DFT results

amorphous HfO$_2$ on an amorphous SiO$_2$ substrate, O atom (bonded to 3 Hf at 2.01 to 2.22 Å; 2.3 Å from the defect's centre; 2.3 Å into the amorphous HfO2 from the interface) at an O vacancy with added H (charge -1; 1.5 Å into the amorphous HfO2 from the interface) in a stack by HSE06 ΔSCF (remark: atoms' shifts narrowly missed their lab check; one small model of the interface) => O 1s binding energy shift relative to the average inside the defect-free amorphous HfO$_2$ 0.37 eV
reaction Ni(CH$_2$CHCH$_2$)$_2$* → Ni(CH$_2$CHCH$_2$)(CH$_2$CHCH)* + H* on Ni-terminated δ-Ni$_2$Si(100) (b < a < c) with 22.9 Ni per nm² preadsorbed, 1.05 nm² cell by rev-vdW-DF2 (remark: this method missed its lab check on clean surfaces' barriers; close to its periodic image, so may depend on the cell's size; an adsorbed state may be short-lived; the program warned about an electronic state) => reaction barrier measured from the adsorbed reactant 0.40 eV